Simulation summary

Calculations on the reaction MoH2(NH3)Cp2* → MoH2Cp2* + NH3* on Mo/N-terminated β-Mo2N(001) with r2SCAN+rVV10//rev-vdW-DF2 (remark: the same calculation in rev-vdW-DF2 missed its lab check; an adsorbate's ring lies on the surface, and has nearly left its metal; the barrier may be far too high, as the path may not begin at the reactant's lowest pose) yield an activation barrier from the adsorbed reactant of 1.39 eV.
Calculations on Cl loss from adsorbed NiCl2 to give NiCl* and Cl* on the Ni/Si termination of NiSi(111) after preadsorption of 3.5 N(CH3)2/nm² (surface cell area 1.16 nm²) with r2SCAN+rVV10//rev-vdW-DF2 (remark: the same calculation in rev-vdW-DF2 missed its lab check on clean surfaces' barriers; the layer rearranges into a higher form than its reference, and a lower one may exist; it may split as it lands) yield an activation barrier from the adsorbed reactant of 0.59 eV.
With rev-vdW-DF2, we obtain for the cleavage of adsorbed SiH3N(CH3)2 to adsorbed N(CH3)2 plus adsorbed SiH3 on Si-terminated MnP-type RhSi(011) (b < a < c) precovered to 12.6 Si per nm² (surface cell area 1.58 nm²) (remark: this method missed its lab check on clean surfaces' barriers; the surface itself rearranges; the search may have missed a lower arrangement of the layer; DFT didn't follow the whole path) an activation barrier from the adsorbed reactant of 0.45 eV, a reverse activation barrier from the separately adsorbed products of 1.02 eV and an energy of the transition state relative to the gas-phase reactant of -0.38 eV.
With r2SCAN+rVV10//rev-vdW-DF2, we obtain for the Ir(100)-mediated cleavage of adsorbed cyclo[CH(O)CHCHCHCH] into surface-bound C5H5 and O fragments (remark: the same calculation in rev-vdW-DF2 missed its lab check) an activation barrier from the adsorbed reactant of 0.76 eV.
Calculations on conversion of the ring species cyclo[CH2CH2CH2CH2CH2CH2CH2CH]* to cyclo[CH2CH2CH2CH2CH2CH2CHCH]* with release of H* onto Pt(111) with optB88-vdW//rev-vdW-DF2 (remark: the same calculation in rev-vdW-DF2 missed its lab check) yield an activation barrier from the adsorbed reactant of 0.66 eV.
With optB88-vdW//rev-vdW-DF2, we obtain for splitting of chemisorbed C2H2 into adsorbed CHC and a hydrogen adatom on Al-terminated NiAl(100) (remark: the same calculation in rev-vdW-DF2 missed its lab check) an activation barrier from the adsorbed reactant of 1.45 eV and an energy of the transition state relative to the gas-phase reactant of -1.70 eV.
Calculations on the reaction RhCp(CO)2* → Rh(cyclo[CCHCHCHCH])(CO)2* + H* on Rh(111) precovered with 7.6 CO per nm² (surface cell area 1.57 nm²) with r2SCAN+rVV10//rev-vdW-DF2 (remark: the same calculation in rev-vdW-DF2 missed its lab check on clean surfaces' barriers; the slab's lower magnetic state isn't used) yield an activation barrier from the adsorbed reactant of 1.23 eV, an energy of the transition state relative to the gas-phase reactant of -2.18 eV and an energy of the transition state less that on the clean surface, both relative to the gas of 1.03 eV.
Calculations on the reaction CHCHCHCCH* → CHCCH* + C2H2* on Co/Si-terminated CoSi2(110) with optB88-vdW//rev-vdW-DF2 (remark: the same calculation in rev-vdW-DF2 missed its lab check) yield an activation barrier from the adsorbed reactant of 1.75 eV.
With rev-vdW-DF2, we obtain for the reaction Cu(hfac)(cod)* → Cu(cyclo[CCH2CH2CHCHCH2CH2CH])(hfac)* + H* on Al-terminated θ-CuAl2(001) precovered with 15.9 Al per nm² (1.83 nm² cell, cod: 1,5-cyclooctadiene, hfac: hexafluoroacetylacetonate) (remark: this method missed its lab check on clean surfaces' barriers; the surface itself rearranges) an activation barrier from the adsorbed reactant of 1.59 eV and an energy of the transition state relative to the gas-phase reactant of -1.32 eV.
Calculations on decomposition of adsorbed COOH to adsorbed CO and adsorbed OH on Si/Ti-terminated Ti5Si3(0001) with optB88-vdW//rev-vdW-DF2 (remark: the same calculation in rev-vdW-DF2 missed its lab check; the program warned about an electronic state) yield an activation barrier from the adsorbed reactant of 0.10 eV.
Calculations on Al(C2H5)Br2* → Al(C2H5)Br* + Br* on D0₂₃-ZrAl3(110), Al-terminated with rev-vdW-DF2 (remark: this method missed its lab check) yield an activation barrier from the adsorbed reactant of 0.03 eV and an energy of the transition state relative to the gas-phase reactant of -2.07 eV.
Calculations on splitting of chemisorbed CH3NHCH2CH2N(CH3)CH3 into adsorbed CH3N(CH3)CH2CH2NCH3 and a hydrogen adatom on Al-terminated Ni2Al3(10-11) with r2SCAN+rVV10//rev-vdW-DF2 (remark: the same calculation in rev-vdW-DF2 missed its lab check) yield an activation barrier from the adsorbed reactant of 0.78 eV and an energy of the transition state relative to the gas-phase reactant of -1.22 eV.
With optB88-vdW//rev-vdW-DF2, we obtain for iodine transfer to the surface (TiI4* → TiI3* + I*) on Al-terminated Al3Ti(110) with an initial Al adatom density of 17.1 nm⁻² (surface cell area 1.4 nm²) (remark: the same calculation in rev-vdW-DF2 missed its lab check on clean surfaces' barriers; an adsorbed state may be short-lived; it may split as it lands; the saddle has no imaginary mode on a rigid slab) an activation barrier from the adsorbed reactant of 0.01 eV.
With RPBE//rev-vdW-DF2, we obtain for the reaction Ru(EtCp)2* → Ru(cyclo[C(CHCH3)CHCHCHCH])(EtCp)* + H* on Al-terminated RuAl(100) precovered with 13.6 H per nm² (surface cell area 1.61 nm²) an activation barrier from the adsorbed reactant of 1.33 eV.
Calculations on the decomposition of surface-bound CH3OH to surface-bound CH2OH and H on Mo(110) with 4.5 coadsorbed N(CH3)2 per nm² (surface cell area 1.12 nm²) with r2SCAN+rVV10//rev-vdW-DF2 (remark: the same calculation in rev-vdW-DF2 missed its lab check on clean surfaces' barriers; the layer rearranges into a higher form than its reference, and a lower one may exist) yield an activation barrier from the adsorbed reactant of 0.68 eV, a reverse activation barrier from the separately adsorbed products of 1.28 eV and an energy of the transition state relative to the gas-phase reactant of 0.31 eV.
Calculations on AlH(CH3)2* dissociation to AlH(CH3)* and CH3* on Al–Co-terminated CoAl(110) with an adlayer of 14.3 Al atoms nm⁻² (surface cell area 0.91 nm²) with RPBE//rev-vdW-DF2 (remark: it may split as it lands) yield an activation barrier from the adsorbed reactant of 0.08 eV.